When N on O's site in rutile GeO2 (P42/mnm) (charge 0, spin 1/2, about C2v symmetry, nucleus: Ge with 6 O at 1.88 to 1.91 Å, 4.35 Å from the atom with the most spin) is calculated with PBEsol on HSE06 geometries, the quadrupole coupling eQVzz/h of ⁷³Ge is 12.4 MHz and the net spin on the atom (in its Voronoi cell) is -0.001 electrons.